First-principles data

C54 TiSi2(001) with 3.8 Cl atoms per nm², deposited at random and annealed, mean of 2 samples, 157 Å² surface cell, with a the shortest axis and c the longest by PBEsol + Boltzmann transport (remark: the same calculation in r2SCAN missed its lab check on pure metals; the bare face reconstructs in this cell; the samples are probably one ordered structure) => 1 − p, with p the Fuchs specularity parameter (0 for specular reflection) 0.323, Δρ·d per surface, thick-film limit, averaged over current directions 5.33 μΩ cm nm, excess resistivity × film thickness per surface, thick-film limit, for current flow along [100] 4.98 μΩ cm nm, excess resistivity × film thickness per surface, thick-film limit, for current flow along [010] 5.68 μΩ cm nm
C1-structure CoSi2(111) with Si termination and one F adatom per simulation cell, cut with its top layer 0.77 Å above the next (Co) layer, 147 Å² surface cell by r2SCAN + Boltzmann transport (remark: this method missed its lab check on pure metals) => 1 − p, with p the Fuchs specularity parameter (0 for specular reflection) 0.428, surface-scattering contribution to the resistivity–thickness product per surface, thick-film limit 8.09 μΩ cm nm, cross section for diffuse scattering per defect 16.9 Å², resistivity-thickness product increment from surface defects, per unit areal density (1 nm⁻²), referenced to the clean surface 3.18 μΩ cm nm
P21/m AuAl(010) under a thin melt-quenched Al2O3 layer, layer of 50 atoms per nm², mean of 2 samples, 160 Å² surface cell, cell with β = 92° by LAK + Boltzmann transport (remark: the same calculation in r2SCAN missed its lab check on pure metals; a learned potential made the layer; a wider cell would probably scatter more) => 1 − p, with p the Fuchs specularity parameter (0 for specular reflection) 0.714, Δρ·d per surface, thick-film limit, averaged over current directions 14.56 μΩ cm nm, excess resistivity × film thickness per surface, thick-film limit, for current flow along [100] 18.97 μΩ cm nm, added resistivity times thickness per surface of a thick film (current perpendicular to [100]) 10.14 μΩ cm nm
bare, flat (211) face of bcc molybdenum, primitive surface cell by r2SCAN + Boltzmann transport (remark: this method missed its lab check) => 1 − p, with p the Fuchs specularity parameter (0 for specular reflection) 0.380, Δρ·d per surface, thick-film limit, averaged over current directions 4.36 μΩ cm nm, excess resistivity × film thickness per surface, thick-film limit, for current flow along [1-1-1] 3.50 μΩ cm nm, excess resistivity × film thickness per surface, thick-film limit, for current flow along [01-1] 5.22 μΩ cm nm, non-specularity 1 − p of electron scattering, unrelaxed geometry (0 if specular) 0.418, excess resistivity × film thickness per surface, thick-film limit, assuming completely diffuse surface scattering 11.47 μΩ cm nm
face-centred cubic iridium (100) with 14.4 × 10¹⁸ oxygen atoms per m², deposited randomly and annealed, mean of 2 samples, 118 Å² surface cell by PBEsol + Boltzmann transport (remark: the same calculation in r2SCAN missed its lab check) => 1 − p, with p the Fuchs specularity parameter (0 for specular reflection) 0.768, surface-scattering contribution to the resistivity–thickness product per surface, thick-film limit 5.64 μΩ cm nm
Al-terminated D022 Al3Nb(101) with a flat, clean surface, cut with its top layer 0.88 Å above the next (Nb) layer, primitive surface cell by PBEsol + Boltzmann transport (remark: the same calculation in r2SCAN missed its lab check on pure metals) => 1 − p, with p the Fuchs specularity parameter (0 for specular reflection) 0.509, Δρ·d per surface, thick-film limit, averaged over current directions 70.85 μΩ cm nm, excess resistivity × film thickness per surface, thick-film limit, for current flow along [010] 29.57 μΩ cm nm, excess resistivity × film thickness per surface, thick-film limit, for current flow along [10-1] 111.15 μΩ cm nm, non-specularity 1 − p of electron scattering, unrelaxed geometry (0 if specular) 0.503, excess resistivity × film thickness per surface, thick-film limit, assuming completely diffuse surface scattering 139.25 μΩ cm nm
hcp ruthenium (10-10) surface beneath a thin melt-quenched layer of SiC, layer of 43 atoms per nm², mean of 2 samples, cut with its top layer 0.78 Å above the next, 92 Å² surface cell by LAK + Boltzmann transport (remark: the same calculation in r2SCAN missed its lab check; a learned potential made the layer) => 1 − p, with p the Fuchs specularity parameter (0 for specular reflection) 0.725, Δρ·d per surface, thick-film limit, averaged over current directions 4.90 μΩ cm nm, excess resistivity × film thickness per surface, thick-film limit, for current flow along [1-210] 6.47 μΩ cm nm, excess resistivity × film thickness per surface, thick-film limit, for current flow along [0001] 3.33 μΩ cm nm
face-centred cubic copper (110) with 8.3 × 10¹⁸ fluorine atoms per m², deposited randomly and annealed, mean of 2 samples, 108 Å² surface cell by PBEsol + Boltzmann transport (remark: the same calculation in r2SCAN missed its lab check) => 1 − p, with p the Fuchs specularity parameter (0 for specular reflection) 0.359, Δρ·d per surface, thick-film limit, averaged over current directions 4.70 μΩ cm nm, excess resistivity × film thickness per surface, thick-film limit, for current flow along [1-10] 4.82 μΩ cm nm, excess resistivity × film thickness per surface, thick-film limit, for current flow along [001] 4.59 μΩ cm nm
C* on hcp Ru(10-10), one adsorbate per cell, cut with its top layer 0.78 Å above the next, 92 Å² surface cell by LAK + Boltzmann transport (remark: the same calculation in r2SCAN missed its lab check) => 1 − p, with p the Fuchs specularity parameter (0 for specular reflection) 0.694, Δρ·d per surface, thick-film limit, averaged over current directions 4.69 μΩ cm nm, excess resistivity × film thickness per surface, thick-film limit, for current flow along [1-210] 5.78 μΩ cm nm, excess resistivity × film thickness per surface, thick-film limit, for current flow along [0001] 3.60 μΩ cm nm, cross section for diffuse scattering per defect 21.9 Å², resistivity-thickness product increment from surface defects, per unit areal density (1 nm⁻²), referenced to the clean surface 1.48 μΩ cm nm
Al-terminated C2/m CuAl(001) with one adsorbed F atom per cell, cut with its top layer 0.22 Å above the next (Al) layer, termination variant 1, 146 Å² surface cell, cell with β = 125° by PBEsol + Boltzmann transport (remark: the same calculation in r2SCAN missed its lab check on pure metals; the bare face reconstructs in this cell) => 1 − p, with p the Fuchs specularity parameter (0 for specular reflection) 0.582, Δρ·d per surface, thick-film limit, averaged over current directions 13.49 μΩ cm nm, excess resistivity × film thickness per surface, thick-film limit, for current flow along [010] 9.82 μΩ cm nm, excess resistivity × film thickness per surface, thick-film limit, for current flow along [100] 17.14 μΩ cm nm, cross section for diffuse scattering per defect 3.4 Å², resistivity-thickness product increment from surface defects, per unit areal density (1 nm⁻²), referenced to the clean surface 0.80 μΩ cm nm
atomically smooth, adsorbate-free Al-terminated Al4Ca(001) in the I4/mmm structure, cut with its top layer 1.53 Å above the next (Al) layer, termination variant 1, primitive surface cell by PBEsol + Boltzmann transport (remark: the same calculation in r2SCAN missed its lab check on pure metals) => 1 − p, with p the Fuchs specularity parameter (0 for specular reflection) 0.186, surface-scattering contribution to the resistivity–thickness product per surface, thick-film limit 3.49 μΩ cm nm, non-specularity 1 − p of electron scattering, unrelaxed geometry (0 if specular) 0.183, excess resistivity × film thickness per surface, thick-film limit, assuming completely diffuse surface scattering 18.78 μΩ cm nm
MnP-type PtSi(010) with 8.2 O atoms per nm², deposited at random and annealed, mean of 2 samples, 134 Å² surface cell by PBEsol + Boltzmann transport (remark: the same calculation in r2SCAN missed its lab check on pure metals) => 1 − p, with p the Fuchs specularity parameter (0 for specular reflection) 0.616, Δρ·d per surface, thick-film limit, averaged over current directions 18.43 μΩ cm nm, excess resistivity × film thickness per surface, thick-film limit, for current flow along [100] 19.81 μΩ cm nm, excess resistivity × film thickness per surface, thick-film limit, for current flow along [001] 17.11 μΩ cm nm
C/OsAl(110), CsCl-type substrate, one adsorbed C atom per cell, 102 Å² surface cell by PBEsol + Boltzmann transport (remark: the same calculation in r2SCAN missed its lab check on pure metals; the bare face reconstructs in this cell) => 1 − p, with p the Fuchs specularity parameter (0 for specular reflection) 0.671, Δρ·d per surface, thick-film limit, averaged over current directions 7.28 μΩ cm nm, excess resistivity × film thickness per surface, thick-film limit, for current flow along [001] 3.51 μΩ cm nm, excess resistivity × film thickness per surface, thick-film limit, for current flow along [1-10] 11.08 μΩ cm nm, cross section for diffuse scattering per defect 9.5 Å², resistivity-thickness product increment from surface defects, per unit areal density (1 nm⁻²), referenced to the clean surface 1.03 μΩ cm nm
hcp Ru(10-10) roughened by 0.5 monolayer of its own atoms on random lattice sites and then under a thin melt-quenched RuO2 layer, layer of 42 atoms per nm², mean of 2 samples, cut with its top layer 0.78 Å above the next, 92 Å² surface cell by LAK + Boltzmann transport (remark: the same calculation in r2SCAN missed its lab check; a learned potential made the layer) => 1 − p, with p the Fuchs specularity parameter (0 for specular reflection) 0.828, Δρ·d per surface, thick-film limit, averaged over current directions 5.60 μΩ cm nm, excess resistivity × film thickness per surface, thick-film limit, for current flow along [1-210] 7.65 μΩ cm nm, excess resistivity × film thickness per surface, thick-film limit, for current flow along [0001] 3.55 μΩ cm nm
Si-terminated fluorite NiSi2(111) with an ordered adlayer of one H atom per primitive surface cell, cut with its top layer 0.78 Å above the next (Ni) layer, primitive surface cell by LAK + Boltzmann transport (remark: the same calculation in r2SCAN missed its lab check on pure metals; the layer's order was imposed; the layer has no moiré or disorder to scatter from) => 1 − p, with p the Fuchs specularity parameter (0 for specular reflection) 0.507, surface-scattering contribution to the resistivity–thickness product per surface, thick-film limit 15.87 μΩ cm nm
fcc Al(100) with a flat, clean surface, 128 Å² surface cell by LAK + Boltzmann transport (remark: the same calculation in r2SCAN missed its lab check) => 1 − p, with p the Fuchs specularity parameter (0 for specular reflection) 0.069, surface-scattering contribution to the resistivity–thickness product per surface, thick-film limit 0.80 μΩ cm nm, non-specularity 1 − p of electron scattering, unrelaxed geometry (0 if specular) 0.066, excess resistivity × film thickness per surface, thick-film limit, assuming completely diffuse surface scattering 11.58 μΩ cm nm
single H adatom per surface supercell on the Si-terminated (001) face of MnP-structured NiSi, cut with its top layer 0.59 Å above the next (Ni) layer, 103 Å² surface cell by LAK + Boltzmann transport (remark: the same calculation in r2SCAN missed its lab check on pure metals; the bare face reconstructs in this cell) => 1 − p, with p the Fuchs specularity parameter (0 for specular reflection) 0.470, Δρ·d per surface, thick-film limit, averaged over current directions 8.43 μΩ cm nm, excess resistivity × film thickness per surface, thick-film limit, for current flow along [010] 10.04 μΩ cm nm, excess resistivity × film thickness per surface, thick-film limit, for current flow along [100] 6.79 μΩ cm nm, cross section for diffuse scattering per defect 5.2 Å², resistivity-thickness product increment from surface defects, per unit areal density (1 nm⁻²), referenced to the clean surface 0.93 μΩ cm nm
N/IrAl(110), CsCl-type substrate, one adsorbed N atom per cell, 101 Å² surface cell by PBEsol + Boltzmann transport (remark: the same calculation in r2SCAN missed its lab check on pure metals; a wider cell would probably scatter more) => 1 − p, with p the Fuchs specularity parameter (0 for specular reflection) 0.315, Δρ·d per surface, thick-film limit, averaged over current directions 12.85 μΩ cm nm, excess resistivity × film thickness per surface, thick-film limit, for current flow along [001] 5.30 μΩ cm nm, excess resistivity × film thickness per surface, thick-film limit, for current flow along [1-10] 20.18 μΩ cm nm, cross section for diffuse scattering per defect 8.4 Å², resistivity-thickness product increment from surface defects, per unit areal density (1 nm⁻²), referenced to the clean surface 3.41 μΩ cm nm
D513 Cu2Al3(11-20) with one adsorbed F atom per cell, 142 Å² surface cell by LAK + Boltzmann transport (remark: the same calculation in r2SCAN missed its lab check on pure metals; a wider cell would probably scatter more) => 1 − p, with p the Fuchs specularity parameter (0 for specular reflection) 0.432, Δρ·d per surface, thick-film limit, averaged over current directions 12.28 μΩ cm nm, excess resistivity × film thickness per surface, thick-film limit, for current flow along [0001] 16.02 μΩ cm nm, excess resistivity × film thickness per surface, thick-film limit, for current flow along [1-100] 8.48 μΩ cm nm, cross section for diffuse scattering per defect 15.4 Å², resistivity-thickness product increment from surface defects, per unit areal density (1 nm⁻²), referenced to the clean surface 4.38 μΩ cm nm
V-terminated C40 VSi2(10-10) with a flat, clean surface, cut with its top layer 0.64 Å above the next (Si) layer, primitive surface cell by LAK + Boltzmann transport (remark: the same calculation in r2SCAN missed its lab check on pure metals) => 1 − p, with p the Fuchs specularity parameter (0 for specular reflection) 0.427, Δρ·d per surface, thick-film limit, averaged over current directions 12.51 μΩ cm nm, excess resistivity × film thickness per surface, thick-film limit, for current flow along [1-210] 15.16 μΩ cm nm, excess resistivity × film thickness per surface, thick-film limit, for current flow along [0001] 9.86 μΩ cm nm, non-specularity 1 − p of electron scattering, unrelaxed geometry (0 if specular) 0.428, excess resistivity × film thickness per surface, thick-film limit, assuming completely diffuse surface scattering 29.31 μΩ cm nm
Al-terminated θ-CuAl2(110) under a thin melt-quenched Si3N4 layer, layer of 47 atoms per nm², mean of 2 samples, cut with its top layer 1.35 Å above the next (Al) layer, termination variant 1, 163 Å² surface cell by LAK + Boltzmann transport (remark: the same calculation in r2SCAN missed its lab check on pure metals; a learned potential made the layer) => 1 − p, with p the Fuchs specularity parameter (0 for specular reflection) 0.753, Δρ·d per surface, thick-film limit, averaged over current directions 10.12 μΩ cm nm, excess resistivity × film thickness per surface, thick-film limit, for current flow along [001] 9.46 μΩ cm nm, excess resistivity × film thickness per surface, thick-film limit, for current flow along [1-10] 10.78 μΩ cm nm
atomically smooth, adsorbate-free Si-terminated MoSi2(101) in the C11b structure, cut with its top layer 0.98 Å above the next (Si) layer, primitive surface cell by PBEsol + Boltzmann transport (remark: the same calculation in r2SCAN missed its lab check on pure metals) => 1 − p, with p the Fuchs specularity parameter (0 for specular reflection) 0.534, Δρ·d per surface, thick-film limit, averaged over current directions 55.65 μΩ cm nm, excess resistivity × film thickness per surface, thick-film limit, for current flow along [010] 3.60 μΩ cm nm, excess resistivity × film thickness per surface, thick-film limit, for current flow along [10-1] 108.42 μΩ cm nm, non-specularity 1 − p of electron scattering, unrelaxed geometry (0 if specular) 0.533, excess resistivity × film thickness per surface, thick-film limit, assuming completely diffuse surface scattering 104.26 μΩ cm nm
hcp Ru(10-10) under a thin melt-quenched TiN layer, layer of 43 atoms per nm², mean of 2 samples, cut with its top layer 0.78 Å above the next, 92 Å² surface cell by LAK + Boltzmann transport (remark: the same calculation in r2SCAN missed its lab check; a learned potential made the layer; so thin a layer can crystallize, which makes the result depend on the cell; a lower electronic state was found but not used) => 1 − p, with p the Fuchs specularity parameter (0 for specular reflection) 0.703, Δρ·d per surface, thick-film limit, averaged over current directions 4.75 μΩ cm nm, excess resistivity × film thickness per surface, thick-film limit, for current flow along [1-210] 6.14 μΩ cm nm, excess resistivity × film thickness per surface, thick-film limit, for current flow along [0001] 3.36 μΩ cm nm
fcc Al(111) under a graphene monolayer, 111 Å² surface cell by r2SCAN + Boltzmann transport (remark: this method missed its lab check) => 1 − p, with p the Fuchs specularity parameter (0 for specular reflection) 0.477, surface-scattering contribution to the resistivity–thickness product per surface, thick-film limit 4.52 μΩ cm nm